Calculated properties

LAK on r2SCAN geometries run on amorphous form of InGaZnO4, O atom (bonded to 3 Ga; 3.82 Å from the defect) at an O vacancy (charge 0; the missing O was bonded to 2 In and 1 Zn; nearest metals In at 1.8 Å, In at 1.8 Å, Zn at 2.9 Å, Zn at 3.4 Å and Ga at 3.6 Å) (remark: such values missed their lab check; a learned potential made the glass) finished: C_Q(¹⁷O) = 5.40 MHz
DFT-r2SCAN run on amorphous phase of In-Ga-Zn-O with 1:3:2 cation stoichiometry, O atom (bonded to 1 In and 2 Ga; 3.39 Å from the defect) at an O vacancy (charge 0; the missing O was bonded to 3 Ga; nearest metals Ga at 1.4 Å, Ga at 1.7 Å, Ga at 1.9 Å, Zn at 3.5 Å and Zn at 3.5 Å) (remark: such values missed their lab check; a learned potential made the glass; the sign means little, as η is near 1) finished: C_Q(¹⁷O) = -3.54 MHz, electric field gradient asymmetry parameter = 0.98
HSE06 on r2SCAN geometries run on amorphous indium zinc oxide with an atomic In:Zn ratio of 2:1, O atom (bonded to 2 In and 1 Zn; to 2 In and 2 Zn without the defect; 2.41 Å from the defect) at an O vacancy (charge +2; the missing O was bonded to 3 In and 1 Zn; nearest metals In at 2.1 Å, In at 2.2 Å, Zn at 2.3 Å, In at 2.7 Å and Zn at 3.2 Å) (remark: such values missed their lab check; a learned potential made the glass; includes a lasting rearrangement of the glass) finished: C_Q(¹⁷O) = 6.63 MHz
DFT-r2SCAN run on amorphous phase of In-Ga-Zn-O with 2:2:1 cation stoichiometry, O atom (bonded to 2 Ga and 1 Zn at 1.85 to 2.02 Å), defect-free, quenched sample 4 (remark: such values missed their lab check; a learned potential made the glass) finished: C_Q(¹⁷O) = 4.07 MHz, electric field gradient asymmetry parameter = 0.68
DFT-r2SCAN run on amorphous phase of In-Ga-Zn-O with 1:1:2 cation stoichiometry, O atom (bonded to 1 In, 1 Ga and 2 Zn; 3.96 Å from the defect) at an O vacancy (charge +2; the missing O was bonded to 1 In, 1 Ga and 2 Zn; nearest metals Zn at 1.7 Å, In at 2.3 Å, Ga at 2.5 Å, Zn at 3.1 Å and Zn at 3.3 Å) (remark: such values missed their lab check; a learned potential made the glass; includes a lasting rearrangement of the glass) finished: C_Q(¹⁷O) = 2.63 MHz, electric field gradient asymmetry parameter = 0.85
LAK on r2SCAN geometries run on amorphous phase of In-Ga-Zn-O with 2:1:1 cation stoichiometry, O atom (neighbours Zn at 1.95 Å (which has 4 O), Zn at 2.01 Å (4 O), In at 2.04 Å (4 O), Zn at 2.34 Å (5 O); 3.06 Å from the defect) at an O vacancy (charge 0; the missing O was bonded to 3 In and 1 Zn; nearest metals Zn at 1.7 Å, In at 2.1 Å, In at 2.1 Å, In at 2.6 Å and In at 3.5 Å) (remark: such values missed their lab check; a learned potential made the glass) finished: C_Q(¹⁷O) = -2.08 MHz, electric field gradient asymmetry parameter = 0.57
DFT-r2SCAN run on amorphous phase of In-Ga-Zn-O with 1:2:1 cation stoichiometry, O atom (neighbours Ga at 1.82 Å (which has 4 O), In at 2.09 Å (6 O), In at 2.18 Å (5 O); 2.33 Å from the defect) at interstitial H (charge -1; as H on metal; nearest metals Zn at 1.6 Å, In at 1.9 Å, Ga at 2.8 Å, In at 2.9 Å and In at 2.9 Å) (remark: such values missed their lab check; a learned potential made the glass; usually not the lowest form at this charge) finished: C_Q(¹⁷O) = 5.43 MHz, electric field gradient asymmetry parameter = 0.83
LAK on r2SCAN geometries run on amorphous phase of In-Ga-Zn-O with 4:2:3 cation stoichiometry, O atom (neighbours In at 2.05 Å (which has 5 O), In at 2.06 Å (5 O), In at 2.14 Å (5 O); 2.54 Å from the defect) at an O vacancy holding one H (charge -1; as H on metal; the missing O was bonded to 3 In and 1 Zn; nearest metals In at 1.9 Å, In at 2.2 Å, In at 2.2 Å, In at 2.4 Å and Zn at 2.9 Å) (remark: such values missed their lab check; a learned potential made the glass; it may ionize in a larger cell; metals trap two of the electrons, and in HSE06 such forms are almost never as stable as charge +1) finished: C_Q(¹⁷O) = 2.77 MHz, electric field gradient asymmetry parameter = 0.23
HSE06 on r2SCAN geometries run on amorphous phase of In-Ga-Zn-O with 5:1:3 cation stoichiometry, O atom (bonded to 3 In at 2.11 to 2.16 Å), defect-free, quenched sample 1 (remark: such values missed their lab check; a learned potential made the glass) finished: C_Q(¹⁷O) = 2.45 MHz
DFT-r2SCAN run on amorphous indium gallium oxide with an atomic In:Ga ratio of 1:2, O atom (bonded to 2 In and 2 Ga; 2.49 Å from the defect) at interstitial H (charge -1; as a hydroxyl; nearest metals Ga at 2.3 Å, Ga at 2.5 Å, In at 2.7 Å, Ga at 2.9 Å and In at 3.1 Å) (remark: such values missed their lab check; a learned potential made the glass; metals trap two of the electrons, and in HSE06 such forms are almost never as stable as charge +1) finished: C_Q(¹⁷O) = 3.46 MHz, electric field gradient asymmetry parameter = 0.55
r2SCAN with semicore states run on amorphous phase of In-Ga-Zn-O with 3:1:2 cation stoichiometry, O atom (bonded to 1 In, 1 Ga and 1 Zn at 1.82 to 2.13 Å), defect-free, quenched sample 2 (remark: such values missed their lab check; a learned potential made the glass) finished: C_Q(¹⁷O) = 5.08 MHz
LAK on r2SCAN geometries run on amorphous phase of In-Ga-Zn-O with 1:1:4 cation stoichiometry, O atom (bonded to 1 Ga and 2 Zn at 1.78 to 1.93 Å), defect-free, quenched sample 4 (remark: such values missed their lab check; a learned potential made the glass) finished: C_Q(¹⁷O) = 4.53 MHz
HSE06 on r2SCAN geometries run on amorphous Ga-Zn oxide (Ga:Zn = 1:5), O atom (bonded to 4 Zn; 3.17 Å from the defect) at interstitial H (charge -1; as H on metal; nearest metals Zn at 1.6 Å, Zn at 2.7 Å, Zn at 2.8 Å, Zn at 3.0 Å and Zn at 3.2 Å) (remark: such values missed their lab check; a learned potential made the glass; usually not the lowest form at this charge; includes a lasting rearrangement of the glass) finished: C_Q(¹⁷O) = -1.49 MHz
DFT-r2SCAN run on amorphous phase of In-Ga-Zn-O with 3:2:1 cation stoichiometry, O atom (bonded to 2 In, 1 Ga and 1 Zn; to 1 In, 1 Ga and 1 Zn without the defect; 3.04 Å from the defect) at an O vacancy holding two H (charge 0; as two H on metals; the missing O was bonded to 2 In and 1 Zn; nearest metals In at 2.0 Å, Zn at 2.3 Å, In at 2.4 Å, Ga at 2.8 Å and Ga at 3.4 Å) (remark: such values missed their lab check; a learned potential made the glass) finished: C_Q(¹⁷O) = -3.14 MHz, electric field gradient asymmetry parameter = 0.78
HSE06 on r2SCAN geometries run on amorphous phase of In-Ga-Zn-O with 2:1:2 cation stoichiometry, O atom (bonded to 3 In and 1 Zn; 3.04 Å from the defect) at interstitial H (charge -1; as a hydroxyl; nearest metals In at 2.6 Å, Zn at 2.7 Å, In at 2.7 Å, In at 2.7 Å and In at 2.8 Å) (remark: such values missed their lab check; a learned potential made the glass; it may ionize in a larger cell; metals trap two of the electrons, and in HSE06 such forms are almost never as stable as charge +1; includes a lasting rearrangement of the glass) finished: C_Q(¹⁷O) = 0.77 MHz
DFT-r2SCAN run on amorphous In-Ga-Zn oxide (In:Ga:Zn = 10:1:1), O atom (bonded to 2 In and 1 Ga; 3.95 Å from the defect) at interstitial H (charge -1; as a hydroxyl; nearest metals Zn at 2.5 Å, In at 2.6 Å, In at 2.7 Å, In at 3.4 Å and In at 3.6 Å) (remark: such values missed their lab check; a learned potential made the glass; it may ionize in a larger cell; metals trap two of the electrons, and in HSE06 such forms are almost never as stable as charge +1; includes a lasting rearrangement of the glass) finished: C_Q(¹⁷O) = 5.44 MHz, electric field gradient asymmetry parameter = 0.24
HSE06 on r2SCAN geometries run on amorphous form of In2O3, O atom (bonded to 4 In at 2.13 to 2.28 Å), defect-free, quenched sample 1 (remark: such values missed their lab check; a learned potential made the glass) finished: C_Q(¹⁷O) = -1.07 MHz
LAK on r2SCAN geometries run on amorphous indium zinc oxide with an atomic In:Zn ratio of 1:5, O atom (neighbours Zn at 1.97 Å (which has 4 O), Zn at 1.98 Å (5 O), Zn at 2.07 Å (4 O), In at 2.16 Å (5 O); 2.86 Å from the defect) at an O vacancy (charge +2; the missing O was bonded to 2 In and 2 Zn; nearest metals In at 1.8 Å, Zn at 2.2 Å, Zn at 2.5 Å, In at 2.9 Å and Zn at 3.2 Å) (remark: such values missed their lab check; a learned potential made the glass) finished: C_Q(¹⁷O) = -3.44 MHz, electric field gradient asymmetry parameter = 0.36